Within r2SCAN+rVV10, chalcopyrite ZnSnN<sub>2</sub> is found to have a volume of 13.4 Å3/atom.